Simulation summary

[PBE+U] Mn₂GeRuO₆ (#146): formation energy = -1.79 eV/atom
[GGA-PBE] Hf2TiV3 (P63/mmc): formation energy = 0.07 eV/atom
[r²SCAN] K₂Be₃Se₄ (#72): formation energy = -1.12 eV/atom
[r²SCAN] Sr₂FeH₆ (#225): density = 3.88 g/cm³, energy above competing phases = -140 meV/atom, cohesive energy = 3.05 eV/atom